At the HSE06 hybrid DFT level, TaMo intermetallic in #12 shows an elastic Debye temperature of 345.2 K.